Simulation summary

a 5-atom Sn cluster on hydroxylated α-Al2O3(0001), with 15.3 bridging OH per nm², lowest form found, unreacted with the surface by GGA-PBEsol (remark: the same calculation in r2SCAN+rVV10 missed its lab check; may include a change of the surface itself) -> adatom detachment energy (one atom, final state an isolated adatom) 1.92 eV
RuO4/Si(111):CH3, with each top-layer Si bonded to a single CH3, coverage 0.87 per nm², reacted: split into RuOH (with H from the surface, on C) and 3 × O (on Si), 3 Ru-O bonds opened by rev-vdW-DF2//r2SCAN+rVV10 (remark: not checked against measurements; other products may be lower) -> adsorption energy of the reacted state relative to the gas-phase molecule (negative if exothermic) -3.45 eV